HSE06 with spin–orbit coupling gives conduction electrons in TaN (I41md) a highest power factor normalised by the relaxation time at 300 K of 19 ×10¹⁰ W/(m K² s), a highest power factor normalised by the relaxation time at 600 K of 69 ×10¹⁰ W/(m K² s) and a highest power factor normalised by the relaxation time at 900 K of 130 ×10¹⁰ W/(m K² s). r2SCAN with spin–orbit coupling predicts that conduction electrons in elpasolite Cs2LiYCl6 (Fm-3m) has a highest power factor normalised by the relaxation time at 300 K of 16 ×10¹⁰ W/(m K² s), a highest power factor normalised by the relaxation time at 600 K of 32 ×10¹⁰ W/(m K² s) and a highest power factor normalised by the relaxation time at 900 K of 37 ×10¹⁰ W/(m K² s). HSE06 with spin–orbit coupling gives holes in Ba2SiSe3S (P21/m) a highest power factor normalised by the relaxation time at 300 K of 16 ×10¹⁰ W/(m K² s), a highest power factor normalised by the relaxation time at 600 K of 31 ×10¹⁰ W/(m K² s) and a highest power factor normalised by the relaxation time at 900 K of 40 ×10¹⁰ W/(m K² s). r2SCAN with spin–orbit coupling gives holes in ErOF (R-3m) a highest power factor normalised by the relaxation time at 300 K of 18 ×10¹⁰ W/(m K² s), a highest power factor normalised by the relaxation time at 600 K of 31 ×10¹⁰ W/(m K² s) and a highest power factor normalised by the relaxation time at 900 K of 35 ×10¹⁰ W/(m K² s). r2SCAN with spin–orbit coupling gives holes in Tl2PbZrS4 (C2/c) (remark: The undoped crystal's own electrons and holes change the coefficient by 10 μV/K or more up to 10¹⁸ per cm³ at 900 K, and the second set's often at heavier doping and lower temperature too. Those values hang on the gap, and on giving electrons and holes the same relaxation time. r2SCAN usually makes a gap too narrow. HSE06 gives these bands a gap of 1.19 eV) a highest power factor normalised by the relaxation time at 300 K of 4.0 ×10¹⁰ W/(m K² s), a highest power factor normalised by the relaxation time at 600 K of 11 ×10¹⁰ W/(m K² s) and a highest power factor normalised by the relaxation time at 900 K of 22 ×10¹⁰ W/(m K² s). HSE06 with spin–orbit coupling predicts that holes in Ba2Sr(BO3)2 (C2/m) has a highest power factor normalised by the relaxation time at 300 K of 11 ×10¹⁰ W/(m K² s), a highest power factor normalised by the relaxation time at 600 K of 22 ×10¹⁰ W/(m K² s) and a highest power factor normalised by the relaxation time at 900 K of 23 ×10¹⁰ W/(m K² s). HSE06 with spin–orbit coupling predicts that holes in Ca2ZnO3 (Cmc21) has a highest power factor normalised by the relaxation time at 300 K of 35 ×10¹⁰ W/(m K² s), a highest power factor normalised by the relaxation time at 600 K of 42 ×10¹⁰ W/(m K² s) and a highest power factor normalised by the relaxation time at 900 K of 46 ×10¹⁰ W/(m K² s). r2SCAN with spin–orbit coupling gives conduction electrons in ZnIn2GeN4 (I-42m) (remark: The undoped crystal's own electrons and holes change the coefficient by 10 μV/K or more up to 10¹⁸ per cm³ at 900 K, and the second set's often at heavier doping and lower temperature too. Those values hang on the gap, and on giving electrons and holes the same relaxation time. r2SCAN usually makes a gap too narrow. HSE06 gives these bands a gap of 1.54 eV) a highest power factor normalised by the relaxation time at 300 K of 1.2 ×10¹⁰ W/(m K² s), a highest power factor normalised by the relaxation time at 600 K of 3.3 ×10¹⁰ W/(m K² s) and a highest power factor normalised by the relaxation time at 900 K of 6.0 ×10¹⁰ W/(m K² s). r2SCAN with spin–orbit coupling predicts that holes in thortveitite-type Cd2V2O7 has a highest power factor normalised by the relaxation time at 300 K of 14 ×10¹⁰ W/(m K² s), a highest power factor normalised by the relaxation time at 600 K of 29 ×10¹⁰ W/(m K² s) and a highest power factor normalised by the relaxation time at 900 K of 33 ×10¹⁰ W/(m K² s). r2SCAN with spin–orbit coupling predicts that conduction electrons in CaSO4 (P6422) has a highest power factor normalised by the relaxation time at 300 K of 3.3 ×10¹⁰ W/(m K² s), a highest power factor normalised by the relaxation time at 600 K of 9.0 ×10¹⁰ W/(m K² s) and a highest power factor normalised by the relaxation time at 900 K of 16 ×10¹⁰ W/(m K² s). HSE06 with spin–orbit coupling gives holes in BeZnGe2As4 (I-42m) a peak τ-scaled power factor σS²/τ at 300 K under the constraint abs(S) ≥ 100 μV K⁻¹ of 6.0 ×10¹⁰ W/(m K² s) and a peak τ-scaled power factor σS²/τ at 600 K under the constraint abs(S) ≥ 100 μV K⁻¹ of 27 ×10¹⁰ W/(m K² s). HSE06 with spin–orbit coupling gives conduction electrons in LaY7O12 (C2/c) a highest power factor normalised by the relaxation time at 300 K of 2.9 ×10¹⁰ W/(m K² s), a highest power factor normalised by the relaxation time at 600 K of 7.2 ×10¹⁰ W/(m K² s) and a highest power factor normalised by the relaxation time at 900 K of 11 ×10¹⁰ W/(m K² s).